crystal, system, functional, remark, result
a-InGaZnO4 model prepared by cooling at 270 K/ps, "In atom (bonded to 5 O; 2.98 Å from the defect) at interstitial H (charge -1; as a hydroxyl; nearest metals In at 2.6 Å, In at 2.7 Å, Ga at 2.8 Å, In at 2.8 Å and In at 3.0 Å)", LAK on r2SCAN geometries, "such values missed their lab check, which had only other elements; a learned potential made the glass; metals trap two of the electrons, and in HSE06 such forms are almost never as stable as charge +1; includes a lasting rearrangement of the glass; the sign means little, as η is near 1", ¹¹⁵In NMR quadrupolar coupling parameter C_Q -145 MHz
amorphous InGaZnO_x (In/Ga/Zn molar ratio 3/2/1), "In atom (bonded to 6 O at 2.11 to 2.39 Å), pristine, quenched model 1", r2SCAN with semicore states, "such values missed their lab check, which had only other elements; a learned potential made the glass", ¹¹⁵In NMR quadrupolar coupling parameter C_Q 182 MHz
amorphous InGaZnO_x (In/Ga/Zn molar ratio 3/1/1), "In atom (bonded to 6 O; 3.91 Å from the defect) at interstitial H (charge -1; as H on metal; nearest metals In at 1.9 Å, In at 2.1 Å, In at 2.9 Å, In at 3.2 Å and In at 3.7 Å)", HSE06 on r2SCAN geometries, "such values missed their lab check, which had only other elements; a learned potential made the glass; usually not the lowest form at this charge; includes a lasting rearrangement of the glass; the sign means little, as η is near 1", ¹¹⁵In NMR quadrupolar coupling parameter C_Q 142 MHz
a-InGaO (In:Ga = 3:1), "In atom (bonded to 5 O at 2.03 to 2.25 Å), pristine, quenched model 3", r2SCAN with semicore states, "such values missed their lab check, which had only other elements; a learned potential made the glass", ¹¹⁵In NMR quadrupolar coupling parameter C_Q 402 MHz
amorphous InGaZnO_x (In/Ga/Zn molar ratio 10/1/1), "In atom (bonded to 5 O; 3.79 Å from the defect) at an O vacancy (charge +2; the missing O was bonded to 4 In; nearest metals In at 2.1 Å, In at 2.3 Å, In at 2.7 Å, In at 2.9 Å and In at 3.2 Å)", HSE06 on r2SCAN geometries, "such values missed their lab check, which had only other elements; a learned potential made the glass", ¹¹⁵In NMR quadrupolar coupling parameter C_Q 330 MHz
amorphous InGaZnO_x (In/Ga/Zn molar ratio 5/1/3), "In atom (bonded to 6 O; 3.71 Å from the defect) at an O vacancy holding one H (charge +1; as H on metal; the missing O was bonded to 3 In and 1 Zn; nearest metals In at 2.0 Å, In at 2.2 Å, Zn at 2.2 Å, In at 2.7 Å and In at 3.5 Å)", LAK on r2SCAN geometries, "such values missed their lab check, which had only other elements; a learned potential made the glass", ¹¹⁵In NMR quadrupolar coupling parameter C_Q 148 MHz
amorphous In-Ga-Zn oxide (In:Ga:Zn = 2:2:1), "In atom (bonded to 5 O; 3.69 Å from the defect) at interstitial H (charge +1; as a hydroxyl; nearest metals Ga at 2.4 Å, Ga at 2.4 Å, In at 2.9 Å, In at 3.1 Å and Ga at 3.1 Å)", HSE06 on r2SCAN geometries, "such values missed their lab check, which had only other elements; a learned potential made the glass", ¹¹⁵In NMR quadrupolar coupling parameter C_Q 207 MHz
amorphous In2O3, "In atom (bonded to 6 O; 3.93 Å from the defect) at an O vacancy holding two H (charge 0; as two H on metals; the missing O was bonded to 4 In; nearest metals In at 2.0 Å, In at 2.1 Å, In at 2.9 Å, In at 3.2 Å and In at 3.6 Å)", DFT-r2SCAN, "such values missed their lab check, which had only other elements; a learned potential made the glass; the structure isn't a minimum in HSE06", ¹¹⁵In NMR quadrupolar coupling parameter C_Q -184 MHz; EFG tensor asymmetry 0.23
amorphous InGaZnO_x (In/Ga/Zn molar ratio 2/1/1), "In atom (bonded to 5 O at 2.02 to 2.15 Å), pristine, quenched model 7", r2SCAN with semicore states, "such values missed their lab check, which had only other elements; a learned potential made the glass", ¹¹⁵In NMR quadrupolar coupling parameter C_Q -59 MHz
amorphous InGaZnO_x (In/Ga/Zn molar ratio 2/1/2), "In atom (bonded to 5 O; to 4 O without the defect; 2.84 Å from the defect) at interstitial H (charge -1; as a hydroxyl; nearest metals Zn at 2.6 Å, In at 2.7 Å, In at 2.7 Å, In at 2.8 Å and Zn at 3.0 Å)", DFT-r2SCAN, "such values missed their lab check, which had only other elements; a learned potential made the glass; metals trap two of the electrons, and in HSE06 such forms are almost never as stable as charge +1; includes a lasting rearrangement of the glass", ¹¹⁵In NMR quadrupolar coupling parameter C_Q 133 MHz; EFG tensor asymmetry 0.87
amorphous In-Ga oxide (In:Ga = 2:1), "In atom (bonded to 4 O at 2.02 to 2.21 Å), defect-free, quenched sample 1", HSE06 on r2SCAN geometries, "such values missed their lab check, which had only other elements; a learned potential made the glass", ¹¹⁵In NMR quadrupolar coupling parameter C_Q -398 MHz
a-InZnO (In:Zn = 2:1), "In atom (bonded to 4 O; 2.91 Å from the defect) at interstitial H (charge +1; as a hydroxyl; nearest metals Zn at 2.3 Å, In at 2.6 Å, In at 2.6 Å, Zn at 2.6 Å and In at 2.9 Å)", HSE06 on r2SCAN geometries, "such values missed their lab check, which had only other elements; a learned potential made the glass", ¹¹⁵In NMR quadrupolar coupling parameter C_Q -201 MHz
amorphous InGaZnO_x (In/Ga/Zn molar ratio 3/1/2), "In atom (bonded to 5 O; 3.26 Å from the defect) at interstitial H (charge +1; as a hydroxyl; nearest metals In at 2.6 Å, In at 2.6 Å, In at 2.7 Å, In at 3.1 Å and In at 3.3 Å)", HSE06 on r2SCAN geometries, "such values missed their lab check, which had only other elements; a learned potential made the glass; the sign means little, as η is near 1", ¹¹⁵In NMR quadrupolar coupling parameter C_Q -184 MHz